Computed values

Within rev-vdW-DF2, a two-dimensional crystal of MoReS$_4$ (Pm, monoclinic) (2-layer) is found to have a near-Fermi-level density of states (DOS, window half-width ≈ 0.2 eV) of 0.497 states/eV per atom.

Within DFT (PBE), the (001) surface of RuO2 (P42/mnm) (4.7 Å film) is found to have a near-Fermi-level density of states (DOS, window half-width ≈ 0.2 eV) of 0.722 states/eV per atom.

Within r2SCAN+D4, a sheet of Bi3Se4 (R-3m) (1 layer) is found to have a near-Fermi-level density of states (DOS, window half-width ≈ 0.2 eV) of 0.337 states/eV per atom.

Within DFT-LDA, the (10$\bar{1}$0) surface plane of RbC$_8$ (P6/mmm, hexagonal) (t$_{film}$ = 17.2 Å) is found to have a near-Fermi-level density of states (DOS, window half-width ≈ 0.2 eV) of 0.419 states/eV per atom.

The (010) surface of FeB-type LaSi (Pnma) (10.0 Å film) was studied in DFT (r2SCAN), where its near-Fermi-level density of states (DOS, window half-width ≈ 0.2 eV) equals 0.765 states/eV per atom.

The (111) surface plane of L12 ScIn$_3$ (t$_{film}$ = 10.3 Å) was studied in DFT (PBE) (remark: doubtful), where its near-Fermi-level density of states (DOS, window half-width ≈ 0.2 eV) equals 0.539 states/eV per atom.

Within DFT (PBEsol), the (001) surface plane of IrO$_2$ (P4$_2$/mnm, tetragonal) (t$_{film}$ = 4.7 Å) is found to have a near-Fermi-level density of states (DOS, window half-width ≈ 0.2 eV) of 1.038 states/eV per atom.

A (100)-oriented slab of CaSi (thickness ≈ 11 Å, Ba substituted for the outermost Ca) was studied in DFT-LDA, where its near-Fermi-level density of states (DOS, window half-width ≈ 0.2 eV) equals 0.718 states/eV per atom.